Calculated properties

Compound; Space group; Case; Functional; Remark; Result
Au2O4Sr(121) surface; I4_1/a, no. 88; O termination above O and Sr, from the bulk band edges; hybrid DFT (HSE06); -; ionization potential 6.6 eV
Al2Ca2O5; Ima2, no. 46; V_Ca; r2SCAN with HSE06 band edges; further charges may be stable; emission width at 300 K (electron capture at charge -1) 0.70 eV